Simulation summary

* W2Rh in Fd-3m: HISS ν_VRH 0.336, polycrystalline P-wave velocity 4.968 km s⁻¹, polycrystalline shear wave velocity 2.469 km s⁻¹, elastic-constant Debye temperature T_D 328.7 K
* CaLaIrCu in Amm2: GGA-PBEsol ν_VRH 0.310, polycrystalline P-wave velocity 3.641 km s⁻¹, polycrystalline shear wave velocity 1.912 km s⁻¹, elastic-constant Debye temperature T_D 224.9 K
* Sc4NO3 in Pm-3m: GGA-PBEsol ν_VRH 0.218, polycrystalline P-wave velocity 9.142 km s⁻¹, polycrystalline shear wave velocity 5.488 km s⁻¹, elastic-constant Debye temperature T_D 817.4 K
* B2 MgSc in Pm-3m: r²SCAN ν_VRH 0.240